Computed values

Within LDA + Kubo-Greenwood on PBEsol geometries, the amorphous phase of Ta60Si15C25 (melt-quenched, static structure) (remark: the same calculation in r2SCAN missed its lab check on glasses; some light atoms bonded to each other; a learned potential made the glass) is found to have a residual (temperature-independent) part of the resistivity of 176 uOhm cm. Within r2SCAN + Kubo-Greenwood on PBEsol geometries, Sb randomly substituted for Ir in Ir (space group Fm-3m) (mean over directions with stationary atoms, 12.0 defects for every 100 sites of the host lattice) is found to have an electrical resistivity in the T → 0 limit of 60.2 uOhm cm and a ratio of residual resistivity ρ_0 to defect content of 5.0 μΩ cm per % of sites. the amorphous phase of Ir65Ta35 (melt-quenched, static structure) was studied in LDA + Kubo-Greenwood on PBEsol geometries (remark: the same calculation in r2SCAN missed its lab check on glasses; a learned potential made the glass), where its residual (temperature-independent) part of the resistivity equals 182 uOhm cm. Random vacancies on the Al sublattice of AlZr3 (space group Pm-3m) (mean over directions with stationary atoms, defect-to-lattice-site ratio 5.8:100, or 23% of the aluminum positions) was studied in r2SCAN + Kubo-Greenwood on PBEsol geometries (remark: the extrapolation to zero broadening is over 20% unsure; may be somewhat high, as the method gives the perfect crystal a resistivity too), where its electrical resistivity in the T → 0 limit equals 57.3 uOhm cm and its ratio of residual resistivity ρ_0 to defect content equals 9.9 μΩ cm per % of sites. Within PBEsol + Kubo-Greenwood, Si randomly substituted for Co in Co2Si (space group Pnma) (12.0 per 100 lattice sites, i.e. 18% of the Co sublattice, ferromagnetic initialization, static lattice, directionally averaged, two-current model) (remark: may be somewhat high, as the method gives the perfect crystal a resistivity too; spin mixing could raise it; the host has few or slow carriers, so it may be off severalfold; any ferromagnetism of this host is weak, and may not be real; a cell changed shape, which a film might not allow) is found to have an electrical resistivity in the T → 0 limit of 205 uOhm cm and a ratio of residual resistivity ρ_0 to defect content of 17 μΩ cm per % of sites. Randomly placed Sb atoms on Cu sites in Cu (space group Fm-3m) (12.0 per 100 lattice sites, atoms at rest, averaged over directions) was studied in LDA + Kubo-Greenwood on PBEsol geometries (remark: the lattice partly rebuilt itself on relaxing; a cell changed shape, which a film might not allow), where its electrical resistivity in the T → 0 limit equals 43.1 uOhm cm and its ratio of residual resistivity ρ_0 to defect content equals 3.6 μΩ cm per % of sites. Randomly placed In atoms on Al sites in NiAl (space group Pm-3m) (6.1 per 100 lattice sites, or 12% of the Al sites, atoms at rest, averaged over directions) was studied in r2SCAN + Kubo-Greenwood on PBEsol geometries (remark: the extrapolation to zero broadening is over 20% unsure), where its electrical resistivity in the T → 0 limit equals 3.0 uOhm cm and its ratio of residual resistivity ρ_0 to defect content equals 0.49 μΩ cm per % of sites. Within PBEsol + Kubo-Greenwood, randomly placed S atoms on Al sites in CuAl2 (space group I4/mcm) (11.9 per 100 lattice sites, or 18% of the Al sites, atoms at rest, averaged over directions) (remark: the lattice partly rebuilt itself on relaxing) is found to have an electrical resistivity in the T → 0 limit of 104 uOhm cm and a ratio of residual resistivity ρ_0 to defect content of 8.7 μΩ cm per % of sites. Cu randomly substituted for W in WC (space group P-6m2) (mean over directions with stationary atoms, defect-to-lattice-site ratio 2.9:100, or 6% of the tungsten positions) was studied in LDA + Kubo-Greenwood on PBEsol geometries, where its electrical resistivity in the T → 0 limit equals 256 uOhm cm and its ratio of residual resistivity ρ_0 to defect content equals 87 μΩ cm per % of sites. Randomly placed Ti atoms on Mo sites in Mo (space group Im-3m) (6.0 per 100 lattice sites, atoms at rest, averaged over directions) was studied in LDA + Kubo-Greenwood on PBEsol geometries, where its electrical resistivity in the T → 0 limit equals 4.6 uOhm cm and its ratio of residual resistivity ρ_0 to defect content equals 0.77 μΩ cm per % of sites. S randomly substituted for Ru in Ru (space group P63/mmc) (mean over directions with stationary atoms, 6.2 defects for every 100 sites of the host lattice) was studied in PBEsol + Kubo-Greenwood, where its electrical resistivity in the T → 0 limit equals 49.0 uOhm cm and its ratio of residual resistivity ρ_0 to defect content equals 7.8 μΩ cm per % of sites. Within PBEsol + Kubo-Greenwood, Mo randomly substituted for W in W (space group Im-3m) (mean over directions with stationary atoms, 6.0 defects for every 100 sites of the host lattice) (remark: the extrapolation to zero broadening is over 20% unsure; may be somewhat high, as the method gives the perfect crystal a resistivity too; spin-orbit coupling, which is left out, would probably raise it) is found to have an electrical resistivity in the T → 0 limit of 0.47 uOhm cm and a ratio of residual resistivity ρ_0 to defect content of 0.078 μΩ cm per % of sites. Within PBEsol + Kubo-Greenwood, randomly placed I atoms on Rh sites in Rh (space group Fm-3m) (2.9 per 100 lattice sites, atoms at rest, averaged over directions) is found to have an electrical resistivity in the T → 0 limit of 12.8 uOhm cm and a ratio of residual resistivity ρ_0 to defect content of 4.4 μΩ cm per % of sites. the amorphous phase of Ti60Si15N25 (melt-quenched, static structure) was studied in LDA + Kubo-Greenwood on PBEsol geometries (remark: the same calculation in r2SCAN missed its lab check on glasses; quenched so fast that a real film may be bonded otherwise; a learned potential made the glass), where its residual (temperature-independent) part of the resistivity equals 211 uOhm cm. the amorphous phase of Ru36W54C10 (melt-quenched, static structure) was studied in LDA + Kubo-Greenwood on PBEsol geometries (remark: the same calculation in r2SCAN missed its lab check on glasses; a learned potential made the glass), where its residual (temperature-independent) part of the resistivity equals 127 uOhm cm. W randomly substituted for Ti in TiSi2 (space group Fddd) (mean over directions with stationary atoms, defect-to-lattice-site ratio 11.9:100, or 36% of the titanium positions) was studied in r2SCAN + Kubo-Greenwood on PBEsol geometries, where its electrical resistivity in the T → 0 limit equals 85.2 uOhm cm and its ratio of residual resistivity ρ_0 to defect content equals 7.2 μΩ cm per % of sites.